Simulation summary

Calculations on Sb substituting for Si in CrB-type CaSi (Cmcm) (25% Sb) with DFT (PBEsol) (remark: doubtful: the average over energy may be far from the value at the Fermi level itself, and can even change the other way) yield a density of states within about 0.4 eV of the Fermi level of 0.475 states/eV per atom. With DFT (PBEsol), we obtain for Co substituting for Ti in Ti3Fe5 (Im-3m) (8.33% Co) a density of states within about 0.4 eV of the Fermi level of 0.720 states/eV per atom, a spin polarisation near the Fermi level of 1.94 %, a net spin moment of the cell of 23.69 μB and a largest spin moment on one atom of 2.443 μB. Calculations on a substitutional C impurity at the N site (C$_{\mathrm{N}}$) in HfZrN$_2$ (P-6m2, #187) (12.5% C) with vdW-DF-C09 yield a density of states within about 0.4 eV of the Fermi level of 0.244 states/eV per atom. Calculations on Rh3CoNi2 (R32) with DFT (PBEsol) yield a density of states within about 0.4 eV of the Fermi level of 1.354 states/eV per atom, a spin polarisation near the Fermi level of -19.37 %, a largest spin moment on one atom of 1.950 μB and an energy of mixing from RhCo and RhNi in the P-6m2 structure of -11.23 meV/atom. With RPBE, we obtain for Li$_4$Pt$_4$ZnGa$_7$ (Fd-3m, #227) (far pair) (remark: doubtful) a density of states within about 0.4 eV of the Fermi level of 0.240 states/eV per atom. With PBE+D3(BJ), we obtain for SbGaSe$_2$Te (Pm, #6) a density of states within about 0.4 eV of the Fermi level of 0.300 states/eV per atom. With DFT (PBEsol), we obtain for a substitutional Nb impurity at the Mo site (Nb$_{\mathrm{Mo}}$) in WMo$_2$C$_3$ (P-6m2, #187) (1 in 8) a density of states within about 0.4 eV of the Fermi level of 0.249 states/eV per atom. Calculations on NbReSi$_4$ (P-1, #2) with DFT-LDA yield a density of states within about 0.4 eV of the Fermi level of 0.212 states/eV per atom. With DFT (PBEsol), we obtain for a substitutional Mn impurity at the Fe site (Mn$_{\mathrm{Fe}}$) in ScTaFe$_2$ (Fm-3m, #225) (1 in 16) (remark: doubtful: the average over energy may be far from the value at the Fermi level itself, and can even change the other way) a density of states within about 0.4 eV of the Fermi level of 0.458 states/eV per atom. With r2SCAN meta-GGA, we obtain for CoPdNiSi$_6$ (P3m1, #156) (remark: doubtful) a density of states within about 0.4 eV of the Fermi level of 0.177 states/eV per atom. With DFT (PBEsol), we obtain for RhCu$_2$Ag (P2/m, #10) a density of states within about 0.4 eV of the Fermi level of 0.676 states/eV per atom, an energy of mixing from RhCu3 and RhAg3 in the Cmmm structure of 76.09 meV/atom, a shear modulus (Hill average) of 61.52 GPa, a Young's modulus (Hill average) of 165.6 GPa, a highest zone-centre vibration of the computed cell of 271.6 cm⁻¹ and a Poisson's ratio (Hill average) of 0.346. With DFT (PBEsol), we obtain for a neutral V vacancy in C15 ZrV2 (Fd-3m) (24-atom cell) (remark: doubtful) a density of states within about 0.4 eV of the Fermi level of 1.635 states/eV per atom. With r2SCAN meta-GGA, we obtain for hexagonal tungsten carbide (P-6m2, #187) a density of states within about 0.4 eV of the Fermi level of 0.136 states/eV per atom. Calculations on Au$_2$Bi (Fd-3m, #227) with r2SCAN meta-GGA (remark: doubtful) yield a density of states within about 0.4 eV of the Fermi level of 0.214 states/eV per atom. With PBE+D3(BJ), we obtain for a substitutional Fe impurity at the Mo site (Fe$_{\mathrm{Mo}}$) in TaMoS$_2$Se$_2$ (P-6m2, #187) (under -3% of biaxial strain in the (0001) plane (on the ordered crystal's own axes), 1 in 4) a density of states within about 0.4 eV of the Fermi level of 0.600 states/eV per atom, a spin polarisation near the Fermi level of 13.49 %, a net spin moment of the cell of 1.191 μB and a largest spin moment on one atom of 1.538 μB. Calculations on Ti$_2$NbCN$_2$ (P3m1, #156) with DFT (PBE) yield a density of states within about 0.4 eV of the Fermi level of 0.398 states/eV per atom. With r2SCAN meta-GGA, we obtain for neutral antisite Ta on the Nb sublattice (Ta$_{\mathrm{Nb}}$) in TaNbCN (R3m, #160) (28-atom cell) a density of states within about 0.4 eV of the Fermi level of 0.277 states/eV per atom. Calculations on AgGa$_4$ (Ccce, #68) with r2SCAN meta-GGA yield a density of states within about 0.4 eV of the Fermi level of 0.329 states/eV per atom. With DFT (PBE), we obtain for neutral antisite Pd on the Mn sublattice (Pd$_{\mathrm{Mn}}$) in MnFePd$_6$ (Fm-3m, #225) (32-atom cell) a density of states within about 0.4 eV of the Fermi level of 0.970 states/eV per atom, a spin polarisation near the Fermi level of -30.13 %, a net spin moment of the cell of 32.7 μB and a largest spin moment on one atom of 3.904 μB. With PBE+D2, we obtain for ZnAgZr$_4$ (Cmmm, #65) a density of states within about 0.4 eV of the Fermi level of 0.915 states/eV per atom. Calculations on a substitutional Cl impurity at the Se site (Cl$_{\mathrm{Se}}$) (site 1 of 2) in Sn$_4$S$_3$Se$_2$Te$_3$ (Pm, #6) (1 in 4) with PBE+D3(BJ) yield a density of states within about 0.4 eV of the Fermi level of 0.282 states/eV per atom. Calculations on a substitutional Mn impurity at the Ti site (Mn$_{\mathrm{Ti}}$) in TiNbH$_4$ (R-3m, #166) (1 in 4) with DFT (PBEsol) yield a density of states within about 0.4 eV of the Fermi level of 0.345 states/eV per atom, a spin polarisation near the Fermi level of -16.89 %, a net spin moment of the cell of 1.024 μB and a largest spin moment on one atom of 1.395 μB. With AM05, we obtain for a substitutional Ni impurity at the Co site (Ni$_{\mathrm{Co}}$) in Co$_2$Pd (Immm, #71) (25% Ni) a density of states within about 0.4 eV of the Fermi level of 1.071 states/eV per atom, a spin polarisation near the Fermi level of -67.08 %, a net spin moment of the cell of 6.664 μB and a largest spin moment on one atom of 1.835 μB. Calculations on Nb substituting for Zr in ZrN (P63/mmc) (1 in 18) with DFT (PBEsol) yield a density of states within about 0.4 eV of the Fermi level of 0.272 states/eV per atom. Calculations on Mo substituting for Zr in C15 ZrZn2 (Fd-3m) (1 in 8) with DFT (PBEsol) (remark: doubtful) yield a density of states within about 0.4 eV of the Fermi level of 0.839 states/eV per atom. Calculations on V substituting for W in NbWSe4 (P-3m1) (1 in 6) with GFN1-xTB (tight binding) yield a density of states within about 0.4 eV of the Fermi level of 0.686 states/eV per atom. Calculations on LaTiO3 (I4/mcm) with DFT (PBE) yield a density of states within about 0.4 eV of the Fermi level of 0.478 states/eV per atom. With DFT (PBEsol), we obtain for a substitutional As impurity at the Ge site (As$_{\mathrm{Ge}}$) in Y$_4$Ge$_3$ (I-43d, #220) (8.33% As) a density of states within about 0.4 eV of the Fermi level of 0.527 states/eV per atom. Calculations on a substitutional P impurity at the O site (P$_{\mathrm{O}}$) in copper(II) oxide (P4$_2$/mmc, #131) (1 in 16) with DFT (PBEsol) yield a density of states within about 0.4 eV of the Fermi level of 0.509 states/eV per atom. Calculations on HfTiSi4 (P21/m) with vdW-DF-cx yield a density of states within about 0.4 eV of the Fermi level of 0.264 states/eV per atom. With DFT (PBE), we obtain for CoNiSi$_4$ (R-3m, #166) a density of states within about 0.4 eV of the Fermi level of 0.191 states/eV per atom. With r2SCAN+D3(BJ), we obtain for TaIrO4 (Pmn21) a density of states within about 0.4 eV of the Fermi level of 0.298 states/eV per atom.